* planar-constrained hexagonal h-AlN with 12.5% of the cations replaced by Zn and 12.5% by Si, fully relaxed Al₃₆Zn₆Si₆N₄₈ supercell, one special quasi-random structure: r2SCAN+rVV10 effective coordination number around N 4.4, average bond length lav of N 1.929 Å
* calcium and tantalum co-doped zinc blende AlN, 4.17 at.% Ca and 2.08 at.% Ta on the cation sublattice, fully relaxed Al₄₅Ca₂TaN₄₈ supercell, one special quasi-random structure: r2SCAN+rVV10 effective coordination number around N 3.9, average bond length lav of N 1.899 Å
* magnesium and titanium co-doped zinc blende AlN, 4.17 at.% Mg and 4.17 at.% Ti on the cation sublattice, fully relaxed Al₄₄Mg₂Ti₂N₄₈ supercell, one special quasi-random structure: r2SCAN+rVV10 effective coordination number around N 4.0, average bond length lav of N 1.897 Å
* planar-constrained hexagonal h-GaN with 25% of the cations replaced by Ca and 12.5% by Ta, fully relaxed Ga₃₀Ca₁₂Ta₆N₄₈ supercell, one special quasi-random structure: r2SCAN+rVV10 effective coordination number around N 3.8, average bond length lav of N 2.043 Å